Calculated properties

film of cubic HfO2(110) on In2O3(110) / r2SCAN+rVV10 with HSE06 band edges / VBO (HfO2 − In2O3) 0.512 eV / CBO (HfO2 − In2O3) 3.34 eV
film of ZrGeO4(001) on MgTe2(100) / r2SCAN+rVV10 with HSE06 band edges / VBO (ZrGeO4 − MgTe2) -3.88 eV / CBO (ZrGeO4 − MgTe2) 0.195 eV
Ni(001) on La2O3(0001) (A-type sesquioxide structure) / r2SCAN+rVV10 / interfacial separation 1.70 Å
P-3m1 Ta2C(01-11) on Fm-3m LiF(100) / r2SCAN+rVV10 / minimum atom–atom distance between film and substrate 2.11 Å / interface dipole barrier 1.40 eV
PrOBr(001) on a SnO(001) substrate / r2SCAN+rVV10 / interfacial work of separation 0.178 J/m2 / minimum atom–atom distance between film and substrate 3.95 Å / interface dipole barrier -0.164 eV
Mn5Ge3 (P63/mcm) / DFT (r2SCAN) / atomic volume 14 Å³ per atom
(113) TiW7 surface (P4/mmm) / DFT (r2SCAN) / WF 4.4 eV
Fm-3m VN(100) on P-3m1 BaMg2Bi2(0001) / r2SCAN+rVV10 with HSE06 band edges (remark: this method failed a lab check: a barrier's change between two metals on one substrate) / electron barrier height 0.633 eV